Simulation summary

* NaSbSe2 in R-3m, no. 166: hybrid DFT (HSE06) computed smallest valence-to-conduction band separation at the same k-point 1.41 eV [lab value: NaSbSe2 (Fm-3m): band gap = 1.3 eV (298 K, approximate)]
* Zr2ZnN in Cmcm, no. 63: DFT (r2SCAN) magnetic moment per atom 0.00 μB per atom
* M-LiTa3O8: DFT (r2SCAN) calculated density 8.18 g/cm³, formation energy ΔE_cp relative to the most competing phases -10 meV/atom, atomization energy per atom 7.05 eV/atom
* Ca3SbP in Pm-3m: DFT (r2SCAN) heat of formation -1.17 eV/atom
* Mn3Si (trimanganese silicide) in Fm-3m, no. 225, (331)-oriented surface: DFT (r2SCAN) (remark: perhaps lowered by a distortion) E_surf 1.78 J/m2
* Er2S3 (erbium(III) sulfide) in Pnma, no. 62: hybrid DFT (HSE06) (remark: 4f levels left out) computed energy band gap 1.38 eV [lab value: Er2S3 (monoclinic, P21/m): band gap = 2.58 eV (single crystal)]
* AlZr4N3 in Pm-3m, no. 221: the RPA on the bulk modulus (on r2SCAN's orbitals) RPA bulk modulus 177 GPa
* NaCaP in F-43m, no. 216, (111)-oriented surface: r2SCAN+rVV10 (remark: may be polar) E_surf 0.68 J/m2
* Sc4SiN3 in C2/m, no. 12, (40-1)-oriented surface: DFT (r2SCAN) E_surf 1.23 J/m2
* Ag5Cr2F12 in C2/m, no. 12: r2SCAN+U calculated density 5.32 g/cm³, formation energy ΔE_cp relative to the most competing phases 51 meV/atom
* MnFeAl in P4/nmm, no. 129: DFT (r2SCAN) maximum atomic magnetic moment μ_max 3.55 Bohr magnetons, μ_0M_s 0.00 T, abs(P(E_F)) 0.00 %, ferromagnetic stabilization energy relative to the lowest competing magnetic order -5 meV per magnetic atom
* Y2NiOs3 in P6_3/mmc, no. 194: DFT (r2SCAN) shear modulus 68 GPa, modulus of elasticity 183 GPa
* Ca3GaAs3 in Pnma, no. 62: DFT (r2SCAN) calculated density 4.02 g/cm³, formation energy ΔE_cp relative to the most competing phases -22 meV/atom, atomization energy per atom 3.73 eV/atom [lab value: density = 4.02 g/cm³ (orthorhombic, calculated from X-ray cell)]
* PtAgBi2 in P-3m1, no. 164, (02-21)-oriented surface: r2SCAN+rVV10 vacuum work function 4.26 eV
* GeSiTe3 in P-31m: r2SCAN+rVV10 mean atomic volume 29.0 Å3/atom
* Fe3Co in P4/mmm, no. 123: DFT (r2SCAN) heat of formation -0.12 eV/atom